Simulation summary

With HSE, we obtain for the (110) facet of Ir3Si7 in Im-3m (terminated by Si over IrSi2, from the bulk band edges) an E_vac − E_CBM of 4.02 eV.
With r2SCAN+rVV10 with HSE06 band edges, we obtain for an O_{As} center in RbGe3As3 in Pnma (crystallographic site 4c, frac. coords. [0.12, 0.25, 0.42]) (remark: further charges may be stable) a 0–0 transition energy for electron capture starting from charge state +1 of 0.65 eV, a relaxation energy for electron capture in charge state +1 of 0.16 eV, a mean energy of the phonons coupled to electron capture by a center of charge +1 of 17 meV, a lower bound to the Huang-Rhys S factor for electron capture at a centre in charge state +1 of 9.8, a classical barrier height Eb for radiationless electron capture at defect charge +1 of 0.37 eV and a luminescence band maximum for radiative capture of an electron by the defect with charge +1 of 0.49 eV.